DFT results

Crystal	System	Method	Remark	ε(0/-1) − E_VBM, a-In2O3 [eV]
interstitial H near the interface of amorphous HfO2 on amorphous In2O3	3.4 Å into the amorphous HfO2 from interface 1, bonded to 1 O at charge +1, bonded to 2 Hf at charge -1	TASK	one site in one model; a metastable level in HSE06; not converged with the cell's size; its depth differs with its charge; the same calculation in HSE06 missed its lab check	0.22